NaGa2PaCl8 (P2/m); r²SCAN+rVV10; mean Bader charge (Na) 0.90 e; mean Bader charge (Ga) 0.77 e; mean Bader charge (Pa) 2.65 e; mean Bader charge (Cl) -0.64 e
SrAg2InGe (Imm2); r²SCAN; reflectance (450 nm) 59 %; reflectance (550 nm) 51 %; reflectance (633 nm) 46 %; reflectance (650 nm) 46 %
PrNdH$_2$I$_4$ (P$\bar{6}$m2, No. 187); r²SCAN+rVV10 shifted to the HSE06 gap; refractive index at long wavelengths 2.29; electronic permittivity 5.25; refractive index at 589 nm 2.40; birefringence at long wavelengths 0.023; birefringence at 589 nm 0.036; Abbe number 16
LaAcPa$_2$O$_8$ (lanthanum actinium protactinium oxide) (I$\bar{4}$m2, No. 119); r²SCAN; mean Bader charge (La) 2.17 e; mean Bader charge (Ac) 2.28 e; mean Bader charge (Pa) 2.97 e; mean Bader charge (O) -1.30 e
KSr$_4$(BO$_3$)$_3$ (Ama2, No. 40); r²SCAN; energy above hull 0.0 meV/atom; cohesive energy 6.06 eV/atom; density 4.13 g/cm³ [experimental value: density = 4.143 g/cm³ (powder, X-ray density, X-ray diffraction)]
intermetallic Pd$_4$Zn$_8$In (Pmm2, No. 25); r²SCAN; permittivity at 633 nm (ε1) -12; permittivity at 633 nm (ε2) 12
Zn$_2$Si$_2$SbAs$_3$ (C2, No. 5); r²SCAN; elastic constant (C44) 55.4 GPa; elastic constant (C55) 39.7 GPa; elastic constant (C66) 57.6 GPa; elastic constant (C15) -14.6 GPa; elastic constant (C25) 2.2 GPa; elastic constant (C35) 12.2 GPa
intermetallic CoPd$_6$Cu (Fm$\bar{3}$m, No. 225); r²SCAN; nearest neighbours (Co–Pd) 2.72 Å; nearest neighbours (Pd–Cu) 2.72 Å
Zn2Sn2As3N (C2); r²SCAN; elastic constant (C46) 1.2 GPa
La$_2$Pd$_6$AlB (lanthanum palladium aluminum boride) (R$\bar{3}$m, No. 166); r²SCAN; interband ε2 (3 eV) 10; interband ε2 (5 eV) 7.6
intermetallic Zr$_{18}$Co$_5$Sn$_4$ (Pm, No. 6); r²SCAN; net spin moment (with spin-orbit coupling) 3.25 μB per formula unit
intermetallic Sc$_6$Pt$_5$Al (P2/m, No. 10); r²SCAN; nearest neighbours (Sc–Pt) 2.67 Å; nearest neighbours (Sc–Al) 2.89 Å
ordered NiGe$_{0.5}$Si$_{0.5}$ (Pmn2$_1$, No. 31); r²SCAN; field gradient Vzz (Ge) -5.95 ×10²¹ V/m²; field gradient's asymmetry (Ge) 0.67; quadrupole coupling size (Ge) 28.2 MHz; highest NQR line (Ge) 4.52 MHz; field gradient Vzz (Si) 2.33 ×10²¹ V/m²; field gradient's asymmetry (Si) 0.94
SrAu$_5$Si$_2$ (strontium gold silicide) (Immm, No. 71); r²SCAN; electrons per atom (filled shells, Au 5d) 9.7; band centre from the Fermi level (filled shells, Au 5d) -4.93 eV; electrons per atom (filled shells, Si 3p) 3.3; band centre from the Fermi level (filled shells, Si 3p) -3.91 eV
Fe4NiRh5 (P4/mmm); r²SCAN; site moments (Ni) 1.08 μB
intermetallic NiRh$_2$Pt (I4/mmm, No. 139); r²SCAN; site moments (Ni) 1.00 μB; site moments (Rh) 0.57 μB; site moments (Pt) 0.29 μB